Calculated properties

DFT (r2SCAN) gives substitutional Hf on the Al site (Hf_Al) in Ga3AlP4 (P-43m, No. 215) (alloy with ordered site occupancies) (remark: the spin is unsure) an unpaired-electron count n_unp at a net charge of +1 of 0.0, an unpaired-electron count n_unp at a net charge of 0 of 1, an unpaired-electron count n_unp at a net charge of -1 of 2, an on-site magnetic moment of Hf in the 0 charge state, integrated over the PAW sphere of 0.39 μB and an on-site magnetic moment of Hf in the -1 charge state, integrated over the PAW sphere of 0.63 μB.
DFT (r2SCAN) predicts that substitutional Ba on the Zn site (Ba_Zn) in Zn4SeS3 (P-43m, No. 215) (alloy with ordered site occupancies) has an unpaired-electron count n_unp at a net charge of +1 of 1 and an unpaired-electron count n_unp at a net charge of 0 of 0.0.